| formula | space group | case | method | remark | result |
|---|---|---|---|---|---|
| VMo4Ge3 | I4/mcm | (101) surface, 6.5 Å film | DFT-HSE06 | - | work function 4.3 eV |
| In2Sc6N | Fm-3m | (111) slab, d_slab = 15.4 Å | HISS | - | computed energy gap 0.0 eV |
| V3Al | Fm-3m | (110) surface, 6.4 Å film | vdW-DF-C09 | - | DOS within ~0.2 eV of EF 1.171 states/eV per atom |
| Al2Au8Mg | C2/m | (001) slab, d_slab = 12.4 Å | DFT-HSE06 | - | DOS within ~0.2 eV of EF 0.222 states/eV per atom |
| Ge3Si3C4 | Imm2 | P substituting for Ge (site 1 of 3), 1 in 15 | PET-OMat-S (machine-learned potential) | - | substitution energy E_sub 0.7 eV |
| Hf5MoN6 | P-62m | (10-10) surface, 9.2 Å film | rev-vdW-DF2 | - | work function 3.9 eV |
| K2CN2 | C2/m | Ba substituting for K, 1 in 14 | DFT-HSE06 | - | computed largest gap near EF 3.916 eV; computed energy of the lowest unoccupied state relative to the highest occupied state 0.000 eV |
| Sc5Sb4S | I4/mmm | (110) slab, d_slab = 5.7 Å | DFT-HSE06 | - | computed energy gap 0.0 eV |
| TlSe-type GaInSe2 | - | (100) slab, d_slab = 8.1 Å | DFT-HSE06 | - | work function 5.2 eV |
| Cu4Hf3Sn4 | I-42m | - | DFT-HSE06 | - | computed energy of the lowest unoccupied state relative to the highest occupied state 0.000 eV |
| TaHfCN | R-3m | - | DFT-PBEsol | - | DOS within ~0.2 eV of EF 0.283 states/eV per atom |
| Mo2CaO4 | Imma | W_Mo, substitution level 1/8 | GAM | - | total magnetic moment per cell 0.000 μB; max. atomic spin moment ms 2.237 μB |
| Ba2Au3Zn4Ge | P-4m2 | Ag substituting for Au (5-fold site), 16.7% Ag | HSEsol | - | DOS within ~0.4 eV of EF 0.372 states/eV per atom |
| AlInBP3 | P3m1 | (11-20) slab, d_slab = 5.6 Å | r2SCAN+D4 | doubtful: it includes the strain energy of another functional's geometry | specific surface energy 0.6 J/m2 |
| SnZnBa2 | P2_1/m | (010) slab, d_slab = 7.2 Å | DFT-r2SCAN | - | conduction band minimum below the vacuum level 2.7 eV |
| Hf4ZrS2Se8 | P3m1 | - | DFT-PBEsol | - | computed largest gap near EF 0.274 eV; computed energy of the lowest unoccupied state relative to the highest occupied state 0.274 eV |
| SnZnCa | F-43m | - | PET-MAD-S 1.6 (machine-learned potential) | - | GH 28.27 GPa; E_VRH 70.30 GPa; elastic stiffness constant C11 89.73 GPa; elastic stiffness constant C12 23.59 GPa; elastic stiffness constant C44 25.46 GPa; Poisson's ratio νH in the Hill approximation 0.243 |
| ZrSiC2 | P3m1 | neutral Li interstitial, 36-atom cell | r2SCAN-L | - | computed largest gap near EF 0.980 eV; computed energy of the lowest unoccupied state relative to the highest occupied state 0.000 eV |
| MnScSi | P4/nmm | (100) slab, d_slab = 9.4 Å | PBEsol+DMFT | - | largest lasting magnetic moment of any d shell in the paramagnetic regime 2.823 μB; max. instantaneous d moment 3.130 μB |
| chalcopyrite silver indium sulfide | I-42d | Na_In, substitution level 1/8 | DFT-r2SCAN | - | substitution energy E_sub 1.6 eV |
| Ag3AuY2 | P4mm | - | SOGGA | doubtful: it includes the strain energy of another functional's geometry | heat of formation -0.5 eV per atom |
| CdSbO2Cl | P2_1/m | (110) slab, d_slab = 13.2 Å | r2SCAN+rVV10 | - | specific surface energy 0.6 J/m2 |
| TbSeO3Cl | Pnma | - | DFT-HSE06 | - | total magnetic moment per atom 1.0 Bohr magnetons per atom |
| Cu2ZnSnSe3Te | Cm | As substituting for Te, 1 in 4 | DFT-r2SCAN | - | substitution energy E_sub 0.5 eV |